rev-vdW-DF2//r²SCAN+rVV10 gives the reaction Cl* → Cl(g) (desorption of a radical) at a surface Si atom at a step's edge on stepped 4H-SiC(000-1) surface with bilayer steps, H-terminated except at the reaction site (a neighbouring Si bears H, 2.62 nm² cell) (remark: not checked against measurements) an energy of desorption of 4.79 eV.
transition-state theory on optB88-vdW//r²SCAN+rVV10 gives the reaction Ru(tmm)(CO)3 → Ru(tmm)(CO)2* + CO (Ru(tmm)(CO)3 = tricarbonyl(trimethylenemethane)ruthenium) on amorphous Al2O3 with 7.2 OH/nm² (1.11 nm² cell, gas at 10 Pa) (remark: not checked against measurements; one patch of a glass that a learned potential made; the slab has a lower form) an E_a,des of the gaseous product at 250 °C (Arrhenius) of 0.28 eV and a log10 of the desorption rate constant of the gaseous product in s⁻¹ at 250 °C of 11.8.